First-principles data

- tetragonal Ag2AsNaO4(100) (I-42m), 4.9 Å slab: HISS electron affinity χ 3.1 eV
- triclinic PtSe4Te (P-1), 2D sheet, 3-layer-thick film: rVV10 electron affinity χ 4.9 eV
- α-IrLi2O3(010) (C2/m), 8.4 Å slab: HISS+SOC (remark: doubtful: this k-mesh is coarse for a metal) electron affinity χ 5.5 eV
- AsP (R-3m), sheet, 2 layers: BEEF-vdW electron affinity χ 4.6 eV